Calculated properties

r²SCAN predicts that a complex of a Hf-for-Si substitution and an interstitial H atom in alpha-quartz silica (space group P3₂21) (charge +1, atom: Si with 4 O at 1.58 to 1.71 Å, 2.3 Å from the defect) has a ground-state q_Bader(Si) of 3.22 e and a Bader charge difference Δq of Si (defective minus pristine crystal) of -0.01 e.
r²SCAN gives an In atom (neighbours O at 2.13, 2.16, 2.18, 2.18 and 2.22 Å; nearest metal Ga at 3.10 Å; 2.36 Å from the defect) at an O vacancy (charge +1; the missing O was bonded to 3 In; nearest metals In at 1.8 Å, In at 2.3 Å, In at 2.4 Å, Ga at 2.9 Å and Ga at 3.5 Å) in a-InGaZnO₄ cooled at a rate of 3 × 10¹² K/s (remark: not checked against measurements; a learned potential made the glass; it may ionize in a larger cell; this method's Ga and In couplings were 30 to 70% too small in two measured radicals; the isotropic part lacks core polarization; this form is never the stable one in HSE06) a Fermi contact term for ¹¹⁵In of 239 MHz, an A_min(¹¹⁵In) (hyperfine principal value of smallest magnitude) of 233 MHz, a ¹¹⁵In A-tensor principal value (middle by absolute value) of 233 MHz and a ¹¹⁵In hyperfine coupling tensor principal component (largest in magnitude) of 251 MHz.